DFT results

[harmonic transition-state theory on RPBE//rev-vdW-DF2] SiHF2* → SiF2* + H* on the Mo/Si-terminated (110) surface of tetragonal MoSi2 (remark: the saddle has no imaginary mode on a rigid slab; the saddle is mainly another motion than the bond's breaking): log10 of the forward rate constant in s⁻¹ (200 °C) = 10.8, log10 of the forward rate constant in s⁻¹ (300 °C) = 11.2, log10 of the forward rate constant in s⁻¹ (400 °C) = 11.4, log10 of the backward rate constant in s⁻¹ (300 °C, per site at unit coverages) = 9.9
[harmonic transition-state theory on r²SCAN+rVV10//rev-vdW-DF2] reaction Rh(acac)(CO)2* → Rh(CO)2* + acac* on Rh(111) precovered with 3.8 CO per nm², 1.57 nm² cell, acac: acetylacetonate (remark: the same calculation in rev-vdW-DF2 missed its lab check on clean surfaces' barriers; the slab's lower magnetic state isn't used; may be too fast, as any rise to the separated fragments isn't counted): log10 of the forward rate constant in s⁻¹ (200 °C) = 2.7, log10 of the forward rate constant in s⁻¹ (300 °C) = 4.4, log10 of the forward rate constant in s⁻¹ (400 °C) = 5.7, log10 of the reaction probability per collision from the gas (300 °C, if the layer doesn't block it) = 0.0
[harmonic transition-state theory on r²SCAN+rVV10//rev-vdW-DF2] the reaction Ir(cod)(Cp)* → Ir(Cp)* + cod* on Ir(211) precovered with 1.6 (Cp) per nm², 1.82 nm² cell, cod: 1,5-cyclooctadiene (remark: the same calculation in rev-vdW-DF2 missed its lab check on clean surfaces' barriers; an adsorbate's ring lies on the surface, and has nearly left its metal; the barrier may be far too high, as the path may not begin at the reactant's lowest pose; the path may rise further; only an estimate, as no saddle converged; may be too fast, as any rise to the separated fragments isn't counted): log10 of the forward rate constant in s⁻¹ (200 °C) = -15.2, log10 of the forward rate constant in s⁻¹ (300 °C) = -10.0, log10 of the forward rate constant in s⁻¹ (400 °C) = -6.3
[harmonic transition-state theory on rev-vdW-DF2] SiClN(CH3)2* → SiN(CH3)2* + Cl* on the Ni/Si-terminated NiSi(010) surface (lattice parameters b < a < c) (remark: this method missed its lab check on barriers): log10 of the forward rate constant in s⁻¹ (200 °C) = 5.6, log10 of the forward rate constant in s⁻¹ (300 °C) = 6.9, log10 of the forward rate constant in s⁻¹ (400 °C) = 7.8, log10 of the backward rate constant in s⁻¹ (300 °C, per site at unit coverages) = 7.2